DFT (r2SCAN) run on CsCl-type ScIr finished: bulk resistivity at room temperature = 3 μΩ cm
r2SCAN+rVV10 run on Ga1 Hg2 I1 Te3 (No. 1) finished: signed distance to the hull of all other phases (positive above) = 23 meV/atom
DFT (r2SCAN) run on Hg3Ga (Pm-3m) finished: enthalpy of formation = 0.1 eV per atom
r2SCAN+rVV10 run on La2O2Se (P-3m1) finished: net spin moment = 0.0 Bohr magnetons per atom
DFT (r2SCAN) run on As1 F6 K1 (No. 148) finished: ion-clamped dielectric constant = 1.91
r2SCAN with independent particles and HSE06's gap run on Ba2MgMoN4 (P21) finished: independent-particle electronic dielectric constant = 5.43, Abbe number Vd = 15.1, spread in the absorption edge across light polarizations = 0.13 eV, α at λ = 589 nm = 0.00 per μm
DFT (r2SCAN) run on Al4CrO5(OH)5 (Cm) finished: maximum on-site magnetic moment = 2.40 Bohr magnetons, saturation magnetisation μ_0M_s = 0.00 T, energy gain of the FM state over the most stable alternative spin configuration = -2 meV per magnetic atom
DFT (r2SCAN) run on Cu3 Li3 Nb2 S8 (No. 199) finished: volume per atom = 24 Å3/atom